Simulation summary

Calculations on an ordered alloy with germanium at a site fraction x = 1/16 on the silicon sublattice of Si in #227 (neutral Si15Ge cell of symmetry F-43m, in tension along [111], other stresses relaxed) with DFT-r2SCAN yield a lateral strain in the [11̄0] direction at 1% elongation of -0.2 %, a lateral strain in the [11̄0] direction at 2.5% elongation of -0.4 %, a lateral strain in the [11̄0] direction at 5% elongation of -0.7 %, a lateral strain in the [11̄0] direction at 7.5% elongation of -1.0 %, a lateral strain in the [11̄0] direction at 10% elongation of -1.2 % and a lateral strain in the [11̄0] direction at 12.5% elongation of -1.4 %.